[the study of doping limits (r²SCAN, against HSE06's band edges)] AlCuO2 (#92): n-type doping limit below the CBM = 1.81 eV, E_F − E_V at the p-type doping limit = -0.07 eV
[the study of doping limits (r²SCAN, against HSE06's band edges)] BrMg2P3 (#15): n-type doping limit below the CBM = 0.55 eV
[the study of doping limits (r²SCAN, against HSE06's band edges)] Ruddlesden-Popper O4Sr2Ti (#139): n-type doping limit below the CBM = -1.49 eV
[the study of doping limits (r²SCAN, against HSE06's band edges)] beta-MoSi2 (P6222): n-type doping limit below the CBM = 0.26 eV, E_F − E_V at the p-type doping limit = -1.76 eV
[the study of doping limits (r²SCAN+rVV10, against HSE06's band edges)] MoSe3TeW (#8): n-type doping limit below the CBM = -1.03 eV
[the study of doping limits (r²SCAN, against HSE06's band edges)] CuKLa2Mo4O16 (#1): n-type doping limit below the CBM = 1.97 eV
[the study of doping limits (r²SCAN, against HSE06's band edges)] AsNaTe (#148): n-type doping limit below the CBM = 0.23 eV
[the study of doping limits (r²SCAN, against HSE06's band edges)] double perovskite Ca3O6W: n-type doping limit below the CBM = 0.27 eV, E_F − E_V at the p-type doping limit = 1.59 eV
[the study of doping limits (r²SCAN, against HSE06's band edges)] Li2MgSeSiTe3 (#7): n-type doping limit below the CBM = 1.14 eV, E_F − E_V at the p-type doping limit = 0.67 eV, doping limit (lesser of n-type and p-type) = 0.67 eV
[the study of doping limits (r²SCAN, against HSE06's band edges)] Cu2GeSeS2 (Imm2): n-type doping limit below the CBM = -0.11 eV, E_F − E_V at the p-type doping limit = -1.01 eV
[the study of doping limits (r²SCAN, against HSE06's band edges)] AlGaP2 (#160): n-type doping limit below the CBM = -0.45 eV, E_F − E_V at the p-type doping limit = -0.29 eV, higher of the two doping limits, each measured into the gap from its band edge = -0.29 eV
[the study of doping limits (r²SCAN+rVV10, against HSE06's band edges)] Mg3O14Zn11 (#143): n-type doping limit below the CBM = -1.52 eV, E_F − E_V at the p-type doping limit = -0.03 eV